Simulation summary

At the r²SCAN level, an O atom (bonded to 5 Zn; 3.52 Å from the defect) at an O vacancy (charge 0; the missing O was bonded to 1 In, 2 Ga and 1 Zn; nearest metals Ga at 1.7 Å, Zn at 1.8 Å, In at 2.4 Å, Ga at 2.5 Å and Ga at 3.4 Å) in amorphous InGaZnO4 of low density (5.53 g/cm³) (remark: not checked against measurements; a learned potential made the glass; with the core hole its sign may differ) shows an O 1s binding energy shift in the initial-state approximation, relative to the O mean in the pristine film of 0.40 eV and an initial-state O 1s core-level shift (CLS) from the same atom's binding energy in the pristine structure of 0.01 eV.